Within AM05, FeTe (Fm-3m) (remark: not the ground state) is found to have a net magnetization of 1.25 μ_B/atom.
Within PET-OMat-S (machine-learned potential), InLaZn2 (Pmma) is found to have an atomic volume of 22.8 Å³ per atom.
Within MACE-MPA-0 (machine-learned potential), Ga2SiO5 (Pnma) is found to have an atomic volume of 11.7 Å³ per atom.
Within rVV10, Ru4Pt2NiAl7 (C2/m) is found to have a D(E) averaged from about 0.4 eV below to about 0.4 eV above EF of 0.225 states/eV per atom.
Ge2Ni4Si2Zr3 (Immm) (ε_biax = +3% in the (010) plane) was studied in DFT (PBEsol), where its theoretical band-gap energy equals 0.00 eV.
MgSc2Fe (P4/mmm) (-1% biaxial strain in the (001) plane) was studied in r2SCAN meta-GGA (remark: without LO-TO splitting), where its ω_max(Γ) equals 284 1/cm.
AsNi6Ta (P4/mmm) was studied in r2SCAN-L (remark: doubtful: it includes the strain energy of another functional's geometry), where its E_form equals -0.20 eV per atom.
Within DFT (PBEsol), Ta4B3P (R-3m) is found to have a D(E) averaged from about 0.2 eV below to about 0.2 eV above EF of 0.241 states/eV per atom.